When HgSb2Te2Cl2 (space group C2/m) is calculated with DFT (r2SCAN), the me* is 0.17 m_0.

We ran optB86b-vdW+U on the magnesium cadmium vanadium oxide MgCdVO₄ (space group Cm, No. 8) and found that its net magnetization is 0.14 μB/atom.

When MgSiAsP (space group I2₁2₁2₁, No. 24) is calculated with optB86b-vdW, the hole eff. mass (directional harmonic avg.) is 0.288 m_0.

We ran HSE12 on SrMgGa3 (space group I-4m2) (on the lattice of SrMgAl3) (remark: without LO-TO splitting) and found that its highest optical phonon frequency at Γ is 229 cm^-1.

When InAl3P3Bi (space group P3m1) is calculated with PET-OMat-S (machine-learned potential), the wavenumber of the lowest-lying optical phonon at the Brillouin zone centre (negative if imaginary) is 38.42 cm^-1.

When the lithium yttrium platinum silicide LiYPtSi (space group F4̄3m, No. 216) is calculated with AM05, the V/N is 16.3 A^3/atom.

When half-Heusler HfRhBi is calculated with N12, the hole eff. mass (directional harmonic avg.) is 0.237 m_0, the Hill-averaged shear modulus GH is 57.72 GPa, the Young's modulus (Voigt–Reuss–Hill average) is 151.8 GPa, the elastic stiffness constant C11 is 216.0 GPa and the elastic stiffness constant C12 is 96.66 GPa.

We ran DFT (r2SCAN) on Nb₃Mo₅ intermetallic (space group C2, No. 5) and found that its average of the 14 shortest interatomic distances from the Nb site is 2.959 Å.